Q: What does r2SCAN meta-GGA give for Cu at a (10-12)[1-210] STGB in hcp Ru (substitutional at Ru site, 2.92 solute atoms/nm²)?
A: The shortest Cu-Ru contact is 2.51 Å, the q<sub>Bader</sub>(Cu solute) is 0.03 e and the dilation normal to the GB plane relative to the clean GB is -0.09 Å.